Simulation summary

At the r²SCAN level, orthorhombic Ca3Rh2Ga3 [Pnma] shows a Rh 4d PDOS per atom integrated over occupied states of 8.6, a centroid of the occupied Rh 4d PDOS (EF = 0) of -2.48 eV, a Ga 4s PDOS per atom integrated over occupied states of 1.4, a centroid of the occupied Ga 4s PDOS (EF = 0) of -6.42 eV, a Ga 4p PDOS per atom integrated over occupied states of 2.5 and a centroid of the occupied Ga 4p PDOS (EF = 0) of -2.27 eV.
According to r²SCAN, Ba2RhIr3Sb4 [P-4m2] has a Ba 5p PDOS per atom integrated over occupied states of 6.0, a centroid of the occupied Ba 5p PDOS (EF = 0) of -13.23 eV, a Rh 4d PDOS per atom integrated over occupied states of 8.5, a centroid of the occupied Rh 4d PDOS (EF = 0) of -2.44 eV, an Ir 5d PDOS per atom integrated over occupied states of 8.3 and a centroid of the occupied Ir 5d PDOS (EF = 0) of -2.61 eV.
At the r2SCAN+rVV10 level, monoclinic Ba6Rh2Cu [C2/m] shows a Ba 5p PDOS per atom integrated over occupied states of 6.0, a centroid of the occupied Ba 5p PDOS (EF = 0) of -13.93 eV, a Rh 4d PDOS per atom integrated over occupied states of 9.1, a centroid of the occupied Rh 4d PDOS (EF = 0) of -1.69 eV, a Cu 3d PDOS per atom integrated over occupied states of 9.9 and a centroid of the occupied Cu 3d PDOS (EF = 0) of -2.98 eV.
According to r²SCAN, orthorhombic Pd14GaTe [Amm2] has a Te 5s PDOS per atom integrated over occupied states of 1.7, a centroid of the occupied Te 5s PDOS (EF = 0) of -12.76 eV, a Te 5p PDOS per atom integrated over occupied states of 3.7 and a centroid of the occupied Te 5p PDOS (EF = 0) of -5.77 eV.
According to r²SCAN, hexagonal TiCr [P6_3/mmc] has a Ti 3d PDOS per atom integrated over occupied states of 2.9, a centroid of the occupied Ti 3d PDOS (EF = 0) of -1.21 eV, a Cr 3d PDOS per atom integrated over occupied states of 5.1 and a centroid of the occupied Cr 3d PDOS (EF = 0) of -1.82 eV.
At the r2SCAN+rVV10 level, monoclinic K2CuGa3Se6 [C2/c] shows a Ga 4p PDOS per atom integrated over occupied states of 1.7, a Se 4p PDOS per atom integrated over occupied states of 4.7 and a Se 4p-band center vs. VBM (occupied states) of -2.69 eV.
At the r2SCAN+rVV10 level, orthorhombic Rb2MnAlSe4 [Fddd] shows a Rb 4p PDOS per atom integrated over occupied states of 6.0, a centroid of the occupied Rb 4p PDOS (EF = 0) of -10.94 eV, a Mn 3d PDOS per atom integrated over occupied states of 5.3, a centroid of the occupied Mn 3d PDOS (EF = 0) of -2.84 eV, an Al 3p PDOS per atom integrated over occupied states of 1.8 and a Se 4p PDOS per atom integrated over occupied states of 4.8.
At the r²SCAN level, Nb3Ru5 [Cmmm] shows a Nb 4d PDOS per atom integrated over occupied states of 4.0, a centroid of the occupied Nb 4d PDOS (EF = 0) of -3.07 eV, a Ru 4d PDOS per atom integrated over occupied states of 7.2 and a centroid of the occupied Ru 4d PDOS (EF = 0) of -2.74 eV.